Calculated properties

RPBE run on CdAl2O4 (I41/amd), Cu substituting for Cd, 1 in 4 (remark: doubtful: it includes the strain energy of another functional's geometry) finished: substitution energy = 1.49 eV
PBEsol run on willemite-II trisilicon tetranitride, substitutional Ge on the N site, 1 in every 16 substituted finished: substitution energy = 6.91 eV
MACE-MPA-0 (machine-learned potential) run on monoclinic Ga2S3 (Cc), Br substituting for S (site 3 of 3), 1 in 18 finished: substitution energy = -0.31 eV
PBEsol run on cubic Hf₄C₃N (No. 221), substitutional Ti on the Hf site (next to 4 C and 2 N), 1 in every 16 substituted finished: substitution energy = 0.61 eV